First-principles data

Within HSE, Ge4 Hf1 Pd2 Ti1 (P4mm) is found to have a calculated band gap of 0.00 eV.